DFT results

We ran HSEsol on Sr2BiTaO6 [C2/m] and found that its calculated bandgap is 3.32 eV.